Simulation summary

r2SCAN molecular dynamics predicts that the recoil ejection of GeF from the surface of initially bare Ge(100), with buckled dimers (p(2×2)), then modified (added F: 9.4 per nm²) (kick along the outward normal to the group GeF as a whole, which has 2 Ge-Ge and 2 Ge-F bonds to the surface and whose Ge lies 1.73 Å below the highest atom, 1.28 nm² cell at 0 K, one trajectory after a recoil of 5.927 eV) has an out-of-plane translational kinetic energy of the GeF group at time 15.57 fs of 4.95 eV, an out-of-plane translational kinetic energy of the GeF group at time 32.73 fs of 3.39 eV, an out-of-plane translational kinetic energy of the GeF group at time 52.3 fs of 2.70 eV, an out-of-plane translational kinetic energy of the GeF group at time 75.19 fs of 2.42 eV, an out-of-plane translational kinetic energy of the GeF group at time 98.07 fs of 2.02 eV and an out-of-plane translational kinetic energy of the GeF group at time 120.95 fs of 1.69 eV.